Relaxed structures from a DFT study of a free-standing 0.5 nm thick (0001) film of Cu2Al3 (P-3m1); 5 atomic layers, both faces Al-terminated and cut 0.95 Å above the next Cu layer

They can include metastable forms, forms that only their symmetry keeps from distorting, and reference structures, such as a clean host or a free molecule. Many lattices were held, and may come from another functional.

A film (3 Al and 2 Cu atoms), relaxed in PBEsol:
5
Lattice="4.0963 0 0 2.0481 3.5475 0 0 0 18.5" pbc="T T F"
Al 4.096 2.365 7.587
Cu 2.048 1.182 8.304
Al 0 0 9.25
Cu 4.096 2.365 10.196
Al 2.048 1.182 10.913

A film (3 Al and 2 Cu atoms), relaxed in r2SCAN:
5
Lattice="4.0963 0 0 2.0481 3.5475 0 0 0 18.5" pbc="T T F"
Al 4.096 2.365 7.588
Cu 2.048 1.182 8.308
Al 0 0 9.25
Cu 4.096 2.365 10.192
Al 2.048 1.182 10.912
